DFT results

Within ωB97X-D3(BJ), gaseous Mn(OH)(hfac) (name: (hexafluoroacetylacetonato)(hydroxo)manganese) is found to have a center-to-ligand d_min(Mn–O) of 1.836 Å, a longest Mn(center)–O(ligand) distance of 2.055 Å, a minimum bond angle θ(O–Mn–O) of 87 deg and a widest O–Mn–O angle of 141 deg.